First-principles data

With DFT (PBEsol), we obtain for monolayer SiGeSeTe in the SnS structure (Si, Se above, Ge, Te below) (in a form with no polar shift, on its own relaxed lattice) (remark: not checked against measurements; the gap closes away from the polar form, so it's sensitive to the k-mesh; the gap closes, so it's sensitive to the k-mesh) an E − E_polar of 83.11 meV per 4-atom cell.
Calculations on a F_Se center in rock-salt lead monoselenide (space group Fm-3m) (with the pure elements as reservoirs) with r2SCAN+rVV10 with HSE06 band edges (remark: not checked against measurements) yield a formation energy (E_F = E_g/2) of -1.88 eV and a lowest-formation-energy charge state at midgap of 1 e.
Calculations on the band of the Si-O stretch of OH bonded to Si (mixed with the bend of OH bonded to Si; motion of the slab's own bonds; the lower in wavenumber of 2 such; one mode per cell) at the reacting site after the step O-SiMe3* + BCl3 → O-BCl2* + SiMe3Cl (earlier: SiMe3(NMe2) binds at O-H and loses NMe2 as HNMe2) on (101)-oriented alpha-cristobalite SiO2 with 4.9 Q3 Si-OH surface sites per nm² (1.6 nm² cell) with rev-vdW-DF2 (remark: not checked against measurements; the product may have lower forms) yield an out-of-plane IR intensity per cell of 24 km/mol.
Calculations on the reaction Hf(tfac)* + F* + Htfac(g) → Hf(tfac)2* + HF(g) (tfac = trifluoroacetylacetonate) at a top Hf atom (originally bonded to 6 F; already out on the surface, 6.3 Å from its lattice site) on fluorinated m-HfO2(-111), F areal density 18.3 × 10¹⁴ cm⁻² (in a rebuilt form of the surface, 1.31 nm² cell) with r2SCAN+rVV10 (remark: not checked against measurements; crowded by its periodic images; the surface has many rebuilt forms, and lower ones may exist; the surface is metastable, as it has a lower form) yield a ligand uptake energy (negative = exothermic) of -0.62 eV.
With r2SCAN meta-GGA, we obtain for substitutional Cu on W sites at the (103)[010] symmetric tilt grain boundary of C11b-WSi2 (substituting for W on the boundary plane, one solute atom per 1.00 nm²) (remark: not checked against measurements) a bulk-to-segregation-site energy difference for the solute, substitutional in bulk WSi2 as reference (negative = exothermic segregation) of 0.18 eV.
Calculations on an O atom (bonded to 3 Zn; to 1 Ga and 3 Zn without the defect; 2.45 Å from the defect) at interstitial H (charge -1; as a hydroxyl; nearest metals Zn at 2.2 Å, Zn at 2.4 Å, Ga at 2.4 Å, Zn at 2.7 Å and Zn at 2.8 Å) in amorphous In-Ga-Zn-O (In:Ga:Zn = 1:3:6) with r2SCAN meta-GGA (remark: not checked against measurements; a learned potential made the glass; metals trap two of the electrons, and in HSE06 such forms are almost never as stable as charge +1; includes a lasting rearrangement of the glass; without the cell's charged background, about 0.2 eV higher per unit of positive charge; with the core hole its sign may differ) yield an initial-state oxygen 1s core-electron binding energy minus its mean value in the film without defects of -0.57 eV and an O 1s binding energy shift without final-state effects, relative to the same atom in the absence of the defect of -1.02 eV.
Calculations on the reaction SiH3Cl* → SiH2Cl* + H* on Si-terminated IrSi(011) (axes b < a < c) precovered with 7.6 Si per nm² (1.57 nm² cell) with harmonic transition-state theory on r2SCAN+rVV10//rev-vdW-DF2 (remark: the same calculation in rev-vdW-DF2 missed its lab check on clean surfaces' barriers) yield a lg(k_fwd/s⁻¹) at 200 °C of 9.9, a lg(k_fwd/s⁻¹) at 300 °C of 10.2, a lg(k_fwd/s⁻¹) at 400 °C of 10.4, a common logarithm of the rate constant of the back reaction in s⁻¹ per site, at 300 °C and unit coverages of 0.7 and a log10 of the fraction of gas-phase collisions with the surface that lead to reaction at 300 °C of -1.5.
With r2SCAN+rVV10, we obtain for a ferroelectric Pca2_1 Hf0.5Zr0.5O2(001) film sandwiched between Ti-terminated TiN(111) electrodes under short-circuit conditions (8 cation planes thick, ordered alloy, rock-salt TiN strained to fit the film, single domain, polarization counted from cubic fluorite, with Sn in place of all the outermost cations at its top interface, polarized away from the top interface, at the interface that the polarization points toward) (remark: not checked against measurements; an interface reacted; the film became distorted at an interface; the film reconstructed here) a number of contacts from film Zr to electrode Ti, normalized by interface area of 12.6 per nm², a shortest distance from a film zirconium atom to an electrode titanium atom of 2.94 Å and a ⟨d⟩ of Zr(film)–Ti(electrode) contacts of 3.34 Å.
With DD-RSH-CAM, we obtain for interstitial Ag in MgAl2O4 spinel (space group Fd-3m) (remark: a lower state may be missing; less sure for a partly filled d or f shell; an unsure finite-size correction; the carriers may be the host's own; a charge may not be stable; the host's gap may be too wide; this method missed its lab check) an ε(5+/3+) − E_v of 0.68 eV and an E_c − ε(5+/3+) of 8.55 eV.
With HSE06 ΔSCF on r2SCAN geometries, we obtain for the O atom (of those within 4 Å) whose 1s level changes most at an O vacancy holding one H (charge +1) in indium gallium oxide (amorphous, 1 In per 1 Ga) (remark: not checked against measurements; a learned potential made the glass; without the cell's charged background, about 0.2 eV higher per unit of positive charge; some sites aren't minima in HSE06; some sites include a lasting rearrangement of the glass) an O 1s ⟨ΔE_b⟩ over 24 sites (zero at the mean O binding energy of the film without defects) of 0.23 eV, an O 1s core-level binding energy shift relative to the O average in the defect-free film (minimum over 24 sites) of -0.59 eV, an O 1s BE shift vs. the defect-free film's O mean (highest of 24 sites) of 1.35 eV, a mean O 1s core-level binding-energy shift over the 4 sites bonded to 3 Ga (relative to the O mean in the defect-free film) of 0.58 eV, an O 1s core-level binding energy shift relative to the O average in the defect-free film, averaged over the 5 sites bonded to 2 In and 1 Ga of 0.19 eV and an O 1s core-level binding energy shift relative to the O average in the defect-free film, averaged over the 4 sites bonded to 2 In and 2 Ga of 0.24 eV.
Calculations on the reaction B-N + HCl → B-Cl + H-N of one molecule with one B-N bond in sp²-bonded amorphous BN (at one 1.44 Å bond picked for a low transition state, with the attacked B bonded to 3 N, and the leaving N to 3 B at angles of 106° and 112° to the bond) with rev-vdW-DF2 on r2SCAN+rVV10 geometries (remark: barely checked against measurements; the glass is a bond-switching model; probably about 0.2 eV too low, to judge by coupled cluster on molecules; the highest of 2 saddles) yield a TS energy (relative to the isolated molecule and bare glass) of -0.49 eV.
With r2SCAN meta-GGA, we obtain for an O atom (bonded to 3 In at 2.08 to 2.26 Å) in indium gallium oxide (amorphous, 3 In per 1 Ga) (defect-free, quenched sample 8) (remark: such values missed their lab check; a learned potential made the glass) a NQCC C_Q for ¹⁷O of 4.54 MHz and an EFG asymmetry parameter η of 0.66.
Calculations on the reaction Ga(CH3)3(g) + NH2* → NH(Ga(CH3)2)* + CH4(g) (exchange with a surface group; the two bonds swap partners) at a surface Al atom on otherwise clean (10-10)-oriented AlN surface (a neighbouring N bears H, 1.23 nm² cell) with HSE06-D3(BJ)//r2SCAN+rVV10 (remark: not checked against measurements; includes a rearrangement after desorption; other bonds change too; the reference surface relaxed to a lower form; the surface rearranged as it relaxed) yield a product desorption energy of -0.28 eV.
With ωB97M-V/SMD//B3LYP-D4, we obtain for the conversion of Sc(OH)2(OScCl2(H2O))(H2O) into ScFCl2(H2O) and Sc(OH)3(H2O) by reaction with HF in water (undissociated molecules at 1 mol/L in pure water, no explicit solvent) (remark: checked against only a few measurements; the continuum hydrates HF too weakly) a Gibbs free energy of reaction at 25 °C of -19.4 kJ/mol and a reaction electronic energy of -0.3 kJ/mol.
Calculations on the reaction Hf(CpH)Cl2* → HfCl2* + CpH* on Hf/N-terminated HfN(100) with harmonic transition-state theory on RPBE//rev-vdW-DF2 (remark: only an estimate, as no saddle converged) yield a lg(k_fwd/s⁻¹) at 200 °C of -0.8, a lg(k_fwd/s⁻¹) at 300 °C of 1.5, a lg(k_fwd/s⁻¹) at 400 °C of 3.1 and a common logarithm of the rate constant of the back reaction in s⁻¹ per site, at 300 °C and unit coverages of 6.9.
With HSE06 ΔSCF on r2SCAN+rVV10 geometries, we obtain for an O atom (bonded to H and O, and to Ga of the surface) of intact adsorbed H2O2 on GaN(10-10) (clean surface) (coverage 1.01 per nm²) (remark: its lab check passed, but had no case like this; at best metastable, as a reacted form is lower; less sure, as electrons probably drifted into a level that the hole pulls down) an O 1s core ionization energy (relative to the vacuum level of the surface with no adsorbate, calibrated using one experimental peak) of 539.77 eV.
With rev-vdW-DF2, we obtain for the band of the C-C stretch of CH bonded to two C and Ru (mixed with the bend of CH bonded to two C and Ru; the higher in wavenumber of 2 such; 4 modes per cell) at the reacting site after the step RuCp2 → C10H9Ru* + H* (RuCp2 dissociates at a C-H bond of a ring) on Ir(111), with a quarter layer of O in fcc hollows (2×2) (1.0 nm² cell) (remark: the product may have lower forms) a mean length of the bonds involved in the stretch of 1.432 Å.
With r2SCAN ΔSCF, we obtain for a Ga atom (with a share of the trapped electrons; neighbours O at 1.92, 1.94 and 1.95 Å; nearest metal Ga at 2.68 Å; 1.64 Å from the defect) at an O vacancy (charge 0; the missing O was bonded to 3 Ga; nearest metals Ga at 1.5 Å, Ga at 1.6 Å, Ga at 2.6 Å, In at 3.1 Å and Ga at 3.4 Å) in amorphous In-Ga oxide (In:Ga = 1:2) (remark: not checked against measurements; a learned potential made the glass) a Ga 2p XPS binding energy shift vs. the mean over Ga atoms in the defect-free film of -0.67 eV.
Calculations on the gas-phase protolysis Co(Me-amd)2 + HCl → Co(Me-amd)Cl + HMe-amd (HMe-amd: N,N'-dimethylacetamidine, Me-amd: N,N'-dimethylacetamidinate) with ωB97X-D3(BJ) yield a bond length r(Co–N) (reactant 1, reacting bond) of 2.03 Å, a Co–N Mayer bond order in the first reactant (reacting bond) of 1.08, a first reactant's Hirshfeld charge on cobalt of 0.37 e, a length of the reacting H–Cl bond in the second reactant of 1.28 Å and a MBO(H–Cl) for the reacting bond in the second reactant of 0.99.
Calculations on the V_Mg–B_Mg complex in magnesium monoxide (charge 0, spin 1/2, about Cs symmetry, nucleus: O with 5 Mg at 2.13 to 2.23 Å, with the most spin) with HSE06 hybrid DFT (remark: HSE06, which gave the structure, may spread the hole too far) yield a smallest-magnitude principal value of the ¹⁷O hyperfine tensor of 70.8 MHz, a ¹⁷O A-tensor eigenvalue of intermediate magnitude of 70.8 MHz, a largest-magnitude principal value of the ¹⁷O hyperfine tensor of -275 MHz and a core spin-polarisation contribution to A_iso(¹⁷O) of 96.8 MHz.
Calculations on the Al_Sn–Al_Sn complex in tetragonal rutile tin(IV) oxide (charge -1, spin 1/2, about Cs symmetry, nucleus: Sn with 6 O at 2.05 to 2.10 Å, 4.69 Å from the atom with the most spin, mean of 2 alike) with r2SCAN on HSE06 geometries yield a Voronoi spin population of the atom of 0.000 electrons.
Calculations on a Zr atom (in C7H11NZr; bonded to N and 5 C, and to 4 O of the surface) of the adsorbed product of the step O-H* + O-Zr(C5H5)(NMe2)2* → (O)2Zr(C5H5)(NMe2)* + HNMe2 (earlier: ZrCp(NMe2)3 binds at O-H and loses NMe2 as HNMe2) on (-111)-oriented monoclinic HfO2 after surface hydroxylation (2.3 × 10¹⁴ terminal and 2.3 × 10¹⁴ bridging OH groups/cm²) (coverage 0.76 per nm²) with PBEsol ΔSCF on r2SCAN+rVV10 geometries (remark: its lab check passed, but had no case like this; its calibration, in a metal, may not carry over; the product may have lower forms; less sure for a transition metal in a compound) yield a Zr 3d5/2 core ionization energy (relative to the vacuum level of the surface with no adsorbate, calibrated using one experimental peak) of 185.66 eV.
With LAK on r2SCAN geometries, we obtain for a Zn atom (bonded to 4 O; 3.84 Å from the defect) at interstitial H (charge -1; as a hydroxyl; nearest metals Zn at 2.4 Å, Zn at 2.5 Å, Zn at 2.5 Å, Zn at 2.8 Å and Zn at 3.1 Å) in gallium zinc oxide (amorphous, 1 Ga per 5 Zn) (remark: such values missed their lab check; a learned potential made the glass; it may ionize in a larger cell; metals trap two of the electrons, and in HSE06 such forms are almost never as stable as charge +1) a C_Q(⁶⁷Zn) of 31.9 MHz.
With optB88-vdW//rev-vdW-DF2, we obtain for the reaction MoO2I2* → MoO2I* + I* on Mo(321) precovered with 16.2 B per nm² (1.11 nm² cell) (remark: the same calculation in rev-vdW-DF2 missed its lab check on clean surfaces' barriers; it may split as it lands; the search may have missed a lower arrangement of the layer; no saddle was found on the path) a peak energy of the proposed reaction pathway with respect to the adsorbed reactant of 0.04 eV.
With DD-r2SCAN, we obtain for interstitial N in monoclinic ZrO2 (space group P21/c) (net spin 1 μB at charge +4 and 0 μB at charge +3, in a metastable form at charge +3) (remark: one charge is never the lowest (negative U); such values missed their lab check) a photoluminescence linewidth at 0 K for recombination of a conduction-band electron with the defect in charge state +4 of 0.76 eV.
As measured, Co (phase not stated) has a work function of 5 eV (clean surface in vacuum). Calculations on the (2-1-10) surface of Co (space group P63/mmc) (unreconstructed, terrace ending in a close pair of planes, vicinal to (10-10), second lowest-energy edge termination in PBEsol, whose least coordinated atom is Co with 5 neighbours) with r2SCAN+rVV10 on rescaled PBEsol geometries (remark: not checked against measurements) yield an E_vac − E_F of 4.16 eV.
Calculations on a Re_Al center in alpha-aluminum(III) oxide (charge +2, spin 1, about C1 symmetry, nucleus: O with 3 Al at 1.88 to 2.05 Å and 1 Re at 1.95 Å, 1.95 Å from the atom with the most spin) with HSE06 hybrid DFT yield an integrated p spin density inside the atomic PAW sphere of 0.075 electrons.
With HSE06 hybrid DFT, we obtain for the F_O defect in a-In-Ga-Zn-O with a cation ratio of In:Ga:Zn = 1:1:2 (at an O site originally bonded to Zn at 1.97 Å, In at 2.12 Å, In at 2.17 Å, In at 2.30 Å) (remark: a learned potential made the glass; not checked against measurements; one site in one model) a Fermi level, counted upwards from the conduction band minimum, at which the ion takes two electrons and parts into a neutral O vacancy and a distant ion (charge +1) of 0.21 eV.
With CCSD(T)//ωB97X-D3(BJ), we obtain for the gas-phase ion-pair formation e⁻ + YCl3(OMe2) → YCl2(OMe2)⁺ + Cl⁻ + e⁻ (remark: not checked against measurements) a thermochemical onset at 0 K of 7.56 eV.
With PBEsol on r2SCAN geometries, we obtain for vacancy-mediated migration of Fe in titanium(IV) carbide (space group Fm-3m) (on C's site, paired with a vacancy of C) (remark: not checked against measurements) an E_b(solute–vacancy), with E_b > 0 for attraction of 0.08 eV.
With r2SCAN+rVV10, we obtain for the reaction Sc(NH2)2* + F* + NH3(g) → Sc(NH2)3* + HF(g) at a top Sc atom (originally bonded to 5 F) on fivefold site of ScF3(100) (1.62 nm² cell) (remark: not checked against measurements; a state may be metastable; includes a rearrangement of the surface) a ligand uptake energy (negative = exothermic) of 1.49 eV.
With r2SCAN+rVV10, we obtain for a top Fe atom (originally bonded to 5 F) carrying 1 Br (the surface has 1 F fewer) on fivefold site of FeF3(01-12) (1.33 nm² cell) (remark: a state may be metastable) a Bader atomic charge of Fe of 2.02 e, an outward displacement of the Fe atom of 0.14 Å, a shortest bond length between the Fe atom and the surface of 1.90 Å and a number of remaining Fe–surface bonds of 5.